First-principles data

* HCHO(ad) on a Rh(111) slab preloaded with 1.9 C5H4Et groups per nm², slab cell with a surface area of 1.57 nm²: RPBE//rev-vdW-DF2 (remark: the same calculation in rev-vdW-DF2 missed its lab check on clean surfaces; the clean surface's cell may differ in width) change in adsorption energy from the clean surface (positive if weaker) 0.25 eV